{"formula": "intermediate in the aqueous oxidation of the Si-Si bond of Si(OH)F2-SiH3 (a cluster model of silicon) by H2O2", "case": "3 further explicit waters, etchant at 1 mol/L, multistep oxidation; at this point: adduct", "xc": "ωB97M-V/SMD//B3LYP-D4", "Si–Si(leaving group) Wiberg bond index": 0.85, "charge of the central Si in Knizia's intrinsic atomic orbital scheme [e]": 1.61, "IAO atomic charge on the departing Si atom [e]": 0.27}
{"formula": "second transition state in the aqueous oxidation of the Si-Si bond of Si(OH)F2-SiH3 (a cluster model of silicon) by H2O2", "case": "3 further explicit waters, etchant at 1 mol/L, multistep oxidation; at this point: Si-O forms, Si-Si breaks, O-O breaks and H transfer", "xc": "ωB97M-V/SMD//B3LYP-D4", "Si–Si(leaving group) Wiberg bond index": 0.67, "charge of the central Si in Knizia's intrinsic atomic orbital scheme [e]": 1.70, "IAO atomic charge on the departing Si atom [e]": 0.28}
{"formula": "second transition state in the aqueous cleavage of the Si-Si bond of SiH(OSiH3)2-SiH3 (a cluster model of silicon's native oxide) by HF", "case": "3 further explicit waters, etchant at 1 mol/L, associative path; at this point: Si-Si breaks", "xc": "ωB97M-V/SMD//B3LYP-D4", "Si–Si(leaving group) Wiberg bond index": 0.41, "charge of the central Si in Knizia's intrinsic atomic orbital scheme [e]": 1.56, "IAO atomic charge on the departing Si atom [e]": -0.14}
{"formula": "second transition state in the aqueous cleavage of the Si-Si bond of Si(SiH3)F2-SiH3 (a cluster model of silicon) by HF with H3O⁺", "case": "3 further explicit waters, etchant at 1 mol/L, its parts already together, associative path; at this point: Si-Si breaks and H transfer", "xc": "ωB97M-V/SMD//B3LYP-D4", "Si–Si(leaving group) Wiberg bond index": 0.34, "charge of the central Si in Knizia's intrinsic atomic orbital scheme [e]": 1.54, "IAO atomic charge on the departing Si atom [e]": -0.14}
{"formula": "second transition state in the aqueous cleavage of the Si-Si bond of SiH2(OH)-Si(OH)3 (a cluster model of silicon) by water", "case": "3 further explicit waters, in pure water, associative path; at this point: Si-Si breaks", "xc": "ωB97M-V/SMD//B3LYP-D4", "Si–Si(leaving group) Wiberg bond index": 0.39, "charge of the central Si in Knizia's intrinsic atomic orbital scheme [e]": 1.21, "IAO atomic charge on the departing Si atom [e]": 1.04}
{"formula": "first transition state in the aqueous cleavage of the Si-Si bond of Si(OH)3-SiH3 (a cluster model of silicon) by HF2⁻", "case": "2 further explicit waters, etchant at 1 mol/L, associative path; at this point: Si-F forms", "xc": "ωB97M-V/SMD//B3LYP-D4", "Si–Si(leaving group) Wiberg bond index": 0.89, "charge of the central Si in Knizia's intrinsic atomic orbital scheme [e]": 1.54, "IAO atomic charge on the departing Si atom [e]": 0.30, "WBI of the forming Si–F bond": 0.20}
{"formula": "Si(OH)2F-SiH3 in an aqueous medium", "case": "before any attack on the bond shown by the dash", "xc": "ωB97M-V/SMD//B3LYP-D4", "Si–Si(leaving group) Wiberg bond index": 0.92, "charge of the central Si in Knizia's intrinsic atomic orbital scheme [e]": 1.60, "IAO atomic charge on the departing Si atom [e]": 0.32, "E_HOMO [eV]": -10.541, "E(LUMO) (may correspond to a diffuse state) [eV]": 0.741}
{"formula": "second transition state in the aqueous oxidation of the Si-Si bond of Si(GeH3)(SiH3)(OH)-SiH3 (a cluster model of SiGe) by HO2⁻", "case": "3 further explicit waters, etchant at 1 mol/L, multistep oxidation; at this point: Si-O forms, Si-Si breaks, O-O breaks and H transfer", "xc": "ωB97M-V/SMD//B3LYP-D4", "Si–Si(leaving group) Wiberg bond index": 0.66, "charge of the central Si in Knizia's intrinsic atomic orbital scheme [e]": 0.84, "IAO atomic charge on the departing Si atom [e]": 0.26}
{"formula": "second transition state in the aqueous cleavage of the Si-Si bond of SiH2(OH)-Si(SiH3)3 (a cluster model of silicon) by F⁻", "case": "3 further explicit waters, etchant at 1 mol/L, associative path; at this point: Si-Si breaks", "xc": "ωB97M-V/SMD//B3LYP-D4", "Si–Si(leaving group) Wiberg bond index": 0.54, "charge of the central Si in Knizia's intrinsic atomic orbital scheme [e]": 1.24, "IAO atomic charge on the departing Si atom [e]": -0.36}
{"formula": "the second transition state in the aqueous cleavage of the Si-Si bond of SiH2(OH)-Si(GeH3)3 (a cluster model of SiGe) by F⁻", "case": "3 further explicit waters, etchant at 1 mol/L, associative path; at this point: Si-Si breaks", "xc": "ωB97M-V/SMD//B3LYP-D4", "Si–Si(leaving group) Wiberg bond index": 0.23, "charge of the central Si in Knizia's intrinsic atomic orbital scheme [e]": 1.36, "IAO atomic charge on the departing Si atom [e]": -0.33}
{"formula": "first intermediate in the aqueous cleavage of the Si-Si bond of SiH-Si across the dimer of a nine-atom cage cut from Si(100) and capped with H (a cluster model of silicon) by F⁻", "case": "3 further explicit waters, etchant at 1 mol/L, associative path; at this point: adduct", "xc": "ωB97M-V/SMD//B3LYP-D4", "Si–Si(leaving group) Wiberg bond index": 0.94, "charge of the central Si in Knizia's intrinsic atomic orbital scheme [e]": 0.39, "IAO atomic charge on the departing Si atom [e]": 0.02, "Si–F Wiberg index for the newly created bond": 0.26}
{"formula": "second transition state in the aqueous cleavage of the Si-Si bond of SiH2(OH)-Si(GeH3)3 (a cluster model of SiGe) by OH⁻", "case": "3 further explicit waters, etchant at 1 mol/L, associative path; at this point: Si-Si breaks", "xc": "ωB97M-V/SMD//B3LYP-D4", "Si–Si(leaving group) Wiberg bond index": 0.34, "charge of the central Si in Knizia's intrinsic atomic orbital scheme [e]": 1.26, "IAO atomic charge on the departing Si atom [e]": -0.27}